Computed values

amorphous In-Zn oxide (In:Zn = 1:3), O atom (neighbours In at 2.02 Å (which has 4 O), Zn at 2.03 Å (4 O), Zn at 2.03 Å (4 O), Zn at 2.35 Å (4 O); 2.79 Å from the defect) at an O vacancy (charge +1; the missing O was bonded to 1 In and 3 Zn; nearest metals Zn at 1.9 Å, Zn at 1.9 Å, Zn at 2.5 Å, In at 2.6 Å and In at 3.3 Å) by LAK on r²SCAN geometries (remark: a learned potential made the glass; it may ionize in a larger cell; this form is never the stable one in HSE06) → s-orbital spin population in the atom's PAW sphere 0.007 electrons, p-projected spin density integrated over the atomic PAW sphere 0.041 electrons
amorphous indium gallium zinc oxide with an atomic ratio of In:Ga:Zn = 1:1:4, O atom (neighbours Ga at 1.94 Å (which has 4 O), Zn at 2.00 Å (4 O), Zn at 2.03 Å (4 O), Zn at 2.09 Å (4 O); 2.73 Å from the defect) at an O vacancy (charge +1; the missing O was bonded to 1 In, 1 Ga and 2 Zn; nearest metals Ga at 1.8 Å, Zn at 2.2 Å, In at 2.5 Å, Zn at 2.6 Å and Zn at 3.2 Å) by r²SCAN (remark: a learned potential made the glass; this form is never the stable one in HSE06) → s-orbital spin population in the atom's PAW sphere 0.006 electrons, p-projected spin density integrated over the atomic PAW sphere 0.061 electrons
amorphous indium gallium zinc oxide with an atomic ratio of In:Ga:Zn = 1:3:6, O atom (neighbours Zn at 1.90 Å (which has 2 O), Zn at 2.08 Å (4 O), Zn at 2.12 Å (4 O), Zn at 2.18 Å (4 O), Zn at 2.23 Å (5 O); 3.05 Å from the defect) at an O vacancy (charge +1; the missing O was bonded to 1 Ga and 3 Zn; nearest metals Zn at 1.7 Å, Zn at 2.0 Å, Zn at 2.6 Å, Ga at 2.7 Å and Ga at 3.4 Å) by HSE06 on r²SCAN geometries (remark: a learned potential made the glass; this form is never the stable one in HSE06) → s-orbital spin population in the atom's PAW sphere 0.006 electrons, p-projected spin density integrated over the atomic PAW sphere 0.051 electrons
amorphous InGaZnO4 of low density (5.24 g/cm³), Ga atom (neighbours O at 1.87, 1.96, 2.13 and 2.21 Å; nearest metal Zn at 3.02 Å; 1.76 Å from the defect) with the most spin in its sphere at an O vacancy (charge +1; the missing O was bonded to 2 Ga and 1 Zn; nearest metals Ga at 1.8 Å, Zn at 2.1 Å, Ga at 2.5 Å, In at 3.4 Å and In at 3.7 Å) by LAK on r²SCAN geometries (remark: a learned potential made the glass; this form is never the stable one in HSE06) → s-orbital spin population in the atom's PAW sphere 0.176 electrons, p-projected spin density integrated over the atomic PAW sphere 0.104 electrons, d component of the site-projected spin magnetisation (PAW sphere) -0.005 electrons
amorphous In-Ga-O with In:Ga = 2:1, O atom (neighbours In at 2.10 Å (which has 5 O), In at 2.12 Å (3 O), In at 2.21 Å (5 O), In at 2.37 Å (5 O); 4.89 Å from the defect) at an O vacancy holding one H (charge 0; as H on metal; the missing O was bonded to 2 In and 1 Ga; nearest metals Ga at 1.9 Å, In at 2.2 Å, In at 2.3 Å, In at 3.4 Å and In at 3.5 Å) by LAK on r²SCAN geometries (remark: a learned potential made the glass; this form is never the stable one in HSE06) → s-orbital spin population in the atom's PAW sphere 0.007 electrons, p-projected spin density integrated over the atomic PAW sphere 0.076 electrons
amorphous Ga-Zn oxide (Ga:Zn = 1:1), Zn atom (neighbours O at 1.89, 1.95 and 2.01 Å; nearest metal Ga at 2.62 Å; 2.51 Å from the defect) at an O vacancy holding one H (charge 0; as H on metal; the missing O was bonded to 2 Ga and 1 Zn; nearest metals Ga at 1.6 Å, Ga at 1.9 Å, Zn at 2.5 Å, Zn at 3.0 Å and Zn at 3.3 Å) by LAK on r²SCAN geometries (remark: a learned potential made the glass; this form is never the stable one in HSE06) → s-orbital spin population in the atom's PAW sphere 0.025 electrons, p-projected spin density integrated over the atomic PAW sphere 0.050 electrons, d component of the site-projected spin magnetisation (PAW sphere) 0.021 electrons
amorphous In-Ga-Zn oxide (In:Ga:Zn = 1:2:1), H atom (neighbours Zn at 1.69 Å (which has 4 O); nearest O at 2.30 and 2.34 Å) with the most spin in its sphere at interstitial H (charge 0; as H on metal; nearest metals Zn at 1.7 Å, Zn at 2.6 Å, Ga at 2.9 Å, Ga at 3.2 Å and Zn at 3.3 Å) by HSE06 on r²SCAN geometries (remark: a learned potential made the glass; the structure isn't a minimum in HSE06; this form is never the stable one in HSE06) → s-orbital spin population in the atom's PAW sphere 0.264 electrons
amorphous In-Ga-Zn oxide (In:Ga:Zn = 3:1:2), O atom (neighbours Ga at 1.88 Å (which has 4 O), Zn at 1.96 Å (4 O), In at 2.22 Å (6 O), In at 2.33 Å (5 O); 4.13 Å from the defect) at an O vacancy holding one H (charge 0; as H on metal; the missing O was bonded to 2 In, 1 Ga and 1 Zn; nearest metals Zn at 1.9 Å, Ga at 2.0 Å, In at 2.1 Å, In at 2.2 Å and Ga at 3.7 Å) by r²SCAN (remark: a learned potential made the glass; it may ionize in a larger cell; this form is never the stable one in HSE06) → s-orbital spin population in the atom's PAW sphere 0.006 electrons, p-projected spin density integrated over the atomic PAW sphere 0.031 electrons
amorphous In-Zn-O with In:Zn = 1:2, O atom (neighbours Zn at 1.89 Å (which has 2 O), Zn at 1.99 Å (4 O), Zn at 2.06 Å (4 O), In at 2.11 Å (5 O); 2.77 Å from the defect) at an O vacancy holding one H (charge 0; as H on metal; the missing O was bonded to 1 In and 3 Zn; nearest metals Zn at 2.0 Å, Zn at 2.2 Å, Zn at 2.3 Å, In at 2.4 Å and Zn at 2.7 Å) by HSE06 on r²SCAN geometries (remark: a learned potential made the glass; it may ionize in a larger cell; this form is never the stable one in HSE06) → s-orbital spin population in the atom's PAW sphere 0.008 electrons, p-projected spin density integrated over the atomic PAW sphere 0.071 electrons
amorphous Ga-Zn-O with Ga:Zn = 1:5, Zn atom (neighbours O at 1.90, 1.91, 1.96 and 2.03 Å; nearest metal Zn at 2.81 Å; 4.6 Å from the defect) at an O vacancy (charge +1; the missing O was bonded to 2 Ga and 1 Zn; nearest metals Ga at 1.8 Å, Ga at 2.0 Å, Zn at 2.6 Å, Zn at 3.0 Å and Zn at 3.4 Å) by r²SCAN (remark: a learned potential made the glass; this form is never the stable one in HSE06) → s-orbital spin population in the atom's PAW sphere 0.004 electrons, p-projected spin density integrated over the atomic PAW sphere 0.006 electrons, d component of the site-projected spin magnetisation (PAW sphere) 0.006 electrons
amorphous In-Ga-Zn oxide (In:Ga:Zn = 4:1:1), In atom (neighbours O at 2.03, 2.10, 2.12 and 2.15 Å; nearest metal In at 3.04 Å; 2.24 Å from the defect) at an O vacancy (charge +1; the missing O was bonded to 4 In; nearest metals In at 1.8 Å, In at 2.1 Å, In at 2.2 Å, In at 2.6 Å and In at 3.6 Å) by HSE06 on r²SCAN geometries (remark: a learned potential made the glass; this form is never the stable one in HSE06) → s-orbital spin population in the atom's PAW sphere 0.006 electrons, p-projected spin density integrated over the atomic PAW sphere 0.007 electrons, d component of the site-projected spin magnetisation (PAW sphere) 0.004 electrons
non-crystalline Ga₂O₃, O atom (neighbours Ga at 1.86 Å (which has 5 O), Ga at 1.86 Å (5 O), Ga at 1.90 Å (5 O); H at 2.23 Å; 2.23 Å from the defect) at interstitial H (charge 0; as unbonded H; nearest metals Ga at 2.4 Å, Ga at 2.7 Å, Ga at 2.8 Å, Ga at 2.9 Å and Ga at 3.0 Å) by r²SCAN (remark: a learned potential made the glass; this form is never the stable one in HSE06) → s-orbital spin population in the atom's PAW sphere 0.006 electrons, p-projected spin density integrated over the atomic PAW sphere 0.054 electrons
amorphous indium gallium zinc oxide with an atomic ratio of In:Ga:Zn = 2:1:3, O atom (neighbours Zn at 1.97 Å (which has 4 O), In at 2.05 Å (4 O), In at 2.06 Å (5 O); 2.92 Å from the defect) at an O vacancy holding one H (charge 0; as H on metal; the missing O was bonded to 2 In and 1 Zn; nearest metals Zn at 1.8 Å, In at 2.1 Å, In at 2.3 Å, In at 3.4 Å and Zn at 3.4 Å) by HSE06 on r²SCAN geometries (remark: a learned potential made the glass; it may ionize in a larger cell; this form is never the stable one in HSE06) → s-orbital spin population in the atom's PAW sphere 0.004 electrons, p-projected spin density integrated over the atomic PAW sphere 0.064 electrons
amorphous In-Ga-Zn oxide (In:Ga:Zn = 2:3:1), In atom (neighbours O at 2.11, 2.11, 2.14, 2.17 and 2.19 Å; nearest metal Zn at 2.88 Å; 4.65 Å from the defect) at an O vacancy (charge +1; the missing O was bonded to 2 In and 1 Ga; nearest metals In at 2.3 Å, In at 2.4 Å, Ga at 2.9 Å, In at 3.0 Å and Zn at 3.4 Å) by r²SCAN (remark: a learned potential made the glass; it may ionize in a larger cell; this form is never the stable one in HSE06) → s-orbital spin population in the atom's PAW sphere 0.008 electrons, p-projected spin density integrated over the atomic PAW sphere 0.000 electrons, d component of the site-projected spin magnetisation (PAW sphere) 0.000 electrons
amorphous In-Ga-Zn oxide (In:Ga:Zn = 1:3:2), O atom (neighbours Ga at 1.77 Å (which has 3 O), Ga at 1.86 Å (4 O); 2.76 Å from the defect) at an O vacancy (charge +1; the missing O was bonded to 2 Ga and 1 Zn; nearest metals Ga at 1.9 Å, Zn at 2.0 Å, Ga at 2.2 Å, Ga at 3.7 Å and Zn at 3.9 Å) by LAK on r²SCAN geometries (remark: a learned potential made the glass; this form is never the stable one in HSE06) → s-orbital spin population in the atom's PAW sphere 0.004 electrons, p-projected spin density integrated over the atomic PAW sphere 0.054 electrons
amorphous Ga-Zn oxide (Ga:Zn = 5:1), Ga atom (neighbours O at 1.82, 1.83, 1.87 and 1.87 Å; nearest metal Ga at 3.05 Å; 4.28 Å from the defect) at an O vacancy holding one H (charge 0; as H on metal; the missing O was bonded to 3 Ga; nearest metals Ga at 1.7 Å, Ga at 2.2 Å, Ga at 2.3 Å, Zn at 3.2 Å and Ga at 3.5 Å) by r²SCAN (remark: a learned potential made the glass; this form is never the stable one in HSE06) → s-orbital spin population in the atom's PAW sphere 0.004 electrons, p-projected spin density integrated over the atomic PAW sphere 0.003 electrons, d component of the site-projected spin magnetisation (PAW sphere) 0.001 electrons
amorphous In-Zn-O with In:Zn = 1:5, O atom (neighbours Zn at 1.96 Å (which has 3 O), Zn at 2.00 Å (3 O), Zn at 2.08 Å (4 O), In at 2.46 Å (6 O), In at 2.63 Å (6 O); 2.84 Å from the defect) with the most spin in its sphere at an O vacancy (charge +1; the missing O was bonded to 4 Zn; nearest metals Zn at 1.8 Å, Zn at 1.9 Å, Zn at 2.0 Å, Zn at 2.5 Å and Zn at 3.2 Å) by HSE06 on r²SCAN geometries (remark: a learned potential made the glass; this form is never the stable one in HSE06) → s-orbital spin population in the atom's PAW sphere 0.007 electrons, p-projected spin density integrated over the atomic PAW sphere 0.092 electrons
amorphous Ga-Zn oxide (Ga:Zn = 1:2), O atom (neighbours Ga at 1.83 Å (which has 4 O), Ga at 1.87 Å (3 O), Zn at 2.07 Å (5 O); 3.2 Å from the defect) at an O vacancy (charge +1; the missing O was bonded to 2 Ga and 2 Zn; nearest metals Zn at 1.7 Å, Ga at 1.8 Å, Ga at 2.2 Å, Zn at 2.9 Å and Ga at 3.6 Å) by LAK on r²SCAN geometries (remark: a learned potential made the glass; this form is never the stable one in HSE06) → s-orbital spin population in the atom's PAW sphere 0.005 electrons, p-projected spin density integrated over the atomic PAW sphere 0.065 electrons
amorphous indium gallium zinc oxide with an atomic ratio of In:Ga:Zn = 1:4:1, Ga atom (neighbours O at 1.83, 1.88, 1.89 and 2.00 Å; nearest metal Ga at 2.93 Å; 2.23 Å from the defect) at an O vacancy (charge +1; the missing O was bonded to 1 In and 2 Ga; nearest metals Ga at 1.7 Å, Ga at 2.2 Å, In at 2.5 Å, Ga at 3.1 Å and Ga at 3.4 Å) by LAK on r²SCAN geometries (remark: a learned potential made the glass; this form is never the stable one in HSE06) → s-orbital spin population in the atom's PAW sphere 0.003 electrons, p-projected spin density integrated over the atomic PAW sphere 0.008 electrons, d component of the site-projected spin magnetisation (PAW sphere) 0.004 electrons
amorphous In-Zn oxide (In:Zn = 5:1), In atom (neighbours O at 2.01, 2.19, 2.19, 2.20 and 2.47 Å; H at 1.95 Å; nearest metal Zn at 2.96 Å; 1.95 Å from the defect) at an O vacancy holding two H (charge +1; as two H on metals; the missing O was bonded to 4 In and 1 Zn; nearest metals Zn at 1.9 Å, In at 2.4 Å, In at 2.6 Å, In at 2.8 Å and In at 2.8 Å) by r²SCAN (remark: a learned potential made the glass; the structure isn't a minimum in HSE06; this form is never the stable one in HSE06) → s-orbital spin population in the atom's PAW sphere 0.009 electrons, p-projected spin density integrated over the atomic PAW sphere 0.010 electrons, d component of the site-projected spin magnetisation (PAW sphere) 0.017 electrons
amorphous indium gallium zinc oxide with an atomic ratio of In:Ga:Zn = 1:1:2, In atom (neighbours O at 2.02, 2.03, 2.09 and 2.13 Å; nearest metal Zn at 3.19 Å; 5.48 Å from the defect) at an O vacancy holding one H (charge 0; as H on metal; the missing O was bonded to 1 Ga and 3 Zn; nearest metals Zn at 1.8 Å, Ga at 1.8 Å, Zn at 2.9 Å, Zn at 3.4 Å and Zn at 3.4 Å) by r²SCAN (remark: a learned potential made the glass; this form is never the stable one in HSE06) → s-orbital spin population in the atom's PAW sphere 0.001 electrons, p-projected spin density integrated over the atomic PAW sphere 0.001 electrons, d component of the site-projected spin magnetisation (PAW sphere) 0.000 electrons
amorphous In-Ga-O with In:Ga = 1:5, Ga atom (neighbours O at 1.89, 1.89 and 1.89 Å; nearest metal Ga at 3.03 Å; 2.33 Å from the defect) with the most spin in its sphere at an O vacancy holding one H (charge 0; as H on metal; the missing O was bonded to 3 Ga; nearest metals Ga at 1.6 Å, Ga at 1.9 Å, Ga at 2.3 Å, Ga at 3.4 Å and Ga at 3.6 Å) by HSE06 on r²SCAN geometries (remark: a learned potential made the glass; this form is never the stable one in HSE06) → s-orbital spin population in the atom's PAW sphere 0.168 electrons, p-projected spin density integrated over the atomic PAW sphere 0.128 electrons, d component of the site-projected spin magnetisation (PAW sphere) 0.006 electrons
amorphous In-Zn-O with In:Zn = 2:1, O atom (neighbours Zn at 2.02 Å (which has 4 O), Zn at 2.03 Å (4 O), In at 2.11 Å (3 O), In at 2.38 Å (6 O); 1.67 Å from the defect) at an O vacancy (charge +1; the missing O was bonded to 1 In and 3 Zn; nearest metals Zn at 1.9 Å, Zn at 2.4 Å, In at 2.4 Å, Zn at 2.5 Å and In at 3.3 Å) by HSE06 on r²SCAN geometries (remark: a learned potential made the glass; this form is never the stable one in HSE06) → s-orbital spin population in the atom's PAW sphere 0.008 electrons, p-projected spin density integrated over the atomic PAW sphere 0.088 electrons
amorphous In-Ga oxide (In:Ga = 1:1), Ga atom (neighbours O at 1.81, 1.84, 1.85 and 1.89 Å; nearest metal Ga at 3.08 Å; 4.64 Å from the defect) at an O vacancy (charge +1; the missing O was bonded to 3 Ga; nearest metals Ga at 2.0 Å, Ga at 2.0 Å, Ga at 2.4 Å, In at 3.4 Å and Ga at 3.7 Å) by r²SCAN (remark: a learned potential made the glass; it may ionize in a larger cell; this form is never the stable one in HSE06) → s-orbital spin population in the atom's PAW sphere 0.007 electrons, p-projected spin density integrated over the atomic PAW sphere 0.005 electrons, d component of the site-projected spin magnetisation (PAW sphere) 0.001 electrons